DFT (PBE) predicts that Ga₅PN₂As₂ [#8] has a mean distance from N to its 4 nearest neighbours of 2.146 Å.

DFT (PBEsol) predicts that In3GaN4 [Pm] has a mean distance from N to its 4 nearest neighbours of 2.109 Å.